Computed values

At the DFT (PBEsol) level, HfWTi2O8 (space group Pmm2) ((001) plane strained biaxially by +0.75%) shows a V/N of 17 Å³/atom.
At the PBE+D3(BJ) level, MoNbSe4 (space group P-6m2) ((0001) plane strained biaxially by -1.6%) shows a theoretical energy band gap of 0.0 eV.
According to MEAM (force field), CoAl3 (space group Pm-3m) (ε_[111] = -3%, uniaxial) (remark: without LO-TO splitting) has a maximum zone-center phonon frequency (no LO-TO splitting) of 419 cm⁻¹.
According to GFN1-xTB (tight binding), Ti3SiO8 (space group C2/m) has a V/N of 9 Å³/atom.
According to HSE06@PBE, SnSiO4 (space group P21/c) (at 2 GPa) has a theoretical energy band gap of 4.1 eV.
At the DFT (PBEsol) level, Pb2SbVO6 (space group Pmm2) shows a distance from oxygen to the furthest atom in its first coordination sphere of 2.110 Å.
At the WC level, Sr2FeTeO6 (space group Fm-3m) shows a magnetic moment of 0.4 μ_B/atom.
According to DFT (PBE), Zn3InGaO6 (space group R3m) ((0001) plane strained biaxially by +3.6%) has a theoretical E_g (direct) of 1.079 eV.